Calculated properties

formula & symmetry & system & method & remark & result \\
\hline
In-Ga-O in the amorphous phase (In:Ga at. ratio 1:1) & - & O atom (bonded to 1 In and 2 Ga; 2.68 Å from the defect) at an O vacancy holding one H (charge -1; as H on metal; the missing O was bonded to 3 In and 1 Ga; nearest metals Ga at 1.9 Å, In at 2.4 Å, In at 2.6 Å, In at 2.7 Å and In at 3.1 Å) & HSE06 on r2SCAN geometries & such values missed their lab check; a learned potential made the glass; it may ionize in a larger cell; metals trap two of the electrons, and in HSE06 such forms are almost never as stable as charge +1; includes a lasting rearrangement of the glass & ¹⁷O quadrupolar coupling constant C_Q 6.16 MHz \\
A-type La$_{2}$O$_{3}$ & - & Si$_{La}$–H$_{i}$ center, charge +2, C1 but nearly Cs symmetry, local vibrational mode: the 7th highest of 7, a bend or wag of H across its bond to O & r2SCAN meta-GGA & may depend on the cell's size and k-points & kinetic energy distribution (KED) fraction for the H atom in the defect 0.85; mode kinetic energy fraction on O at 1.65 Å from the defect Si atom (higher value of 2 such neighbors) 0.04; proportion of the vibrational mode's kinetic energy carried by an O neighbour 1.65 Å away from the Si of the defect (lesser share of 2 such neighbours) 0.04; normalized kinetic energy distribution (KED) weight in the mode for a neighboring O atom 0.97 Å away from the defect's H 0.03; tilt of the defect H atom's oscillation direction away from the c-axis 87 degrees \\
NbSi$_{2}$ & No. 180 & V_Nb–C complex, C at a site neighboring 4 Si & PBEsol on rescaled r2SCAN geometries & not checked against measurements & E$_{b}$ of interstitial C to the vacancy (no ZPE, E$_{b}$ > 0 for attraction) 0.88 eV; trapping energy of interstitial carbon at the vacancy (positive if trapping is favourable, including r2SCAN zero-point energy) 0.87 eV \\
InMe3 adsorbed on fluorinated monoclinic ZrO2(001), with 7.5 bridging F per nm² & - & associative (non-dissociative) adsorption at 0.93 nm⁻² & r2SCAN+rVV10 & - & shortest C-Zr bond length between adsorbate and surface 2.55 Å; shortest In-O bond length between adsorbate and surface 2.24 Å; largest change in In–C bond distance upon adsorption 0.168 Å \\